TiTaN [Pnma] was studied in r²SCAN, where its resistivity × MFP, worst axis equals 29.9 ×10⁻¹⁶ Ω m².
NaCeCuTe3 [Cmcm] was studied in r²SCAN+rVV10, where its energy separation ΔE to the next valence band equals 0.00 eV.
Within r²SCAN, the 193Ir Mössbauer spectrum of W3IrB3 [Cmcm] is found to have a chemical isomer shift of Ir relative to iridium metal of 0.44 mm/s.
ScZrFeSi2 [C2/m] was studied in r²SCAN, where its elastic shear modulus equals 89.1 GPa, its elastic modulus equals 217 GPa, its ν equals 0.22, its density equals 5.06 g/cm³, its bulk modulus under hydrostatic loading equals 127 GPa and its Ranganathan–Ostoja-Starzewski anisotropy index equals 0.12.
Hf₂NiRh [P2₁/m] was studied in r²SCAN, where its resistivity × MFP, worst axis equals 17.8 ×10⁻¹⁶ Ω m².
Within r²SCAN+rVV10, MgMn₃Se₄ [Pmn2₁] is found to have an average QTAIM atomic volume of Mg of 6.8 Å^3, an average QTAIM atomic volume of Mn of 15.2 Å^3 and an average QTAIM atomic volume of Se of 37.0 Å^3.
Within r²SCAN, Rh₃PtZn₄ [P4/mmm] is found to have an absorptive part of the interband relative permittivity at 0.5 eV of 53, an absorptive part of the interband relative permittivity at 0.75 eV of 24, an absorptive part of the interband relative permittivity at 1 eV of 18, an absorptive part of the interband relative permittivity at 1.25 eV of 17, an absorptive part of the interband relative permittivity at 1.5 eV of 15 and an absorptive part of the interband relative permittivity at 2 eV of 16.
Within r²SCAN, SrAu5Zn2 [Immm] is found to have a R(450 nm) of 64 %, a R(550 nm) of 76 %, a R(633 nm) of 76 % and a R(650 nm) of 76 %.
Within r²SCAN+rVV10 shifted to the HSE06 gap, ZnSb₂F₈ [C2/m] is found to have a direct absorption onset at α = 1 μm⁻¹ of 5.85 eV, a theoretical offset of the absorption onset above the band gap of 0.07 eV, a direct absorption onset at α = 10 μm⁻¹ of 6.18 eV, an α at 589 nm (direct transitions only) of 0.00 per μm and an ideal solar cell efficiency η (thickness L = 0.5 μm, direct absorption) of 0.0 %.
LaCoAg [Pmma] was studied in r²SCAN, where its E_f equals -0.10 eV/atom.
Within r²SCAN+rVV10, AcGaSe₃ [C2/m] is found to have a theoretical bandgap of 1.83 eV.
BaPt(SO₄)₂ [C2/m] was studied in r²SCAN, where its ⟨q_Bader⟩(Ba) equals 1.74 e, its ⟨q_Bader⟩(Pt) equals 1.04 e, its ⟨q_Bader⟩(S) equals 4.04 e and its ⟨q_Bader⟩(O) equals -1.36 e.
RaGdCl₅ [C2/c] was studied in r²SCAN+rVV10, where its spin splitting between the valence band edges equals 0.05 eV and its energy separation between the spin-up and spin-down conduction band minima equals 0.93 eV.
Within r²SCAN+rVV10, ReTe₂Cl₁₂ [P-1] is found to have an elastic tensor component C24 of -1.0 GPa, an elastic tensor component C25 of -1.3 GPa, an elastic tensor component C26 of -0.2 GPa, an elastic tensor component C34 of 3.4 GPa, an elastic tensor component C35 of 1.0 GPa and an elastic tensor component C36 of -2.2 GPa.
Within r²SCAN, ScHf₂Ni₄Ge₂Si₂ [Immm] is found to have a germanium electric field gradient (V_zz) of 8.47 ×10²¹ V/m², a (V_xx − V_yy)/V_zz at the Ge site of 0.01, a modulus of the germanium nuclear quadrupole coupling e²Qq/h of 40.1 MHz, a highest-frequency Ge NQR line of 6.69 MHz, a silicon electric field gradient (V_zz) of -2.16 ×10²¹ V/m² and a (V_xx − V_yy)/V_zz at the Si site of 0.01.
Hf₂FeIr [P4/mmm] was studied in r²SCAN, where its N(E_F) equals 0.44 per eV per atom.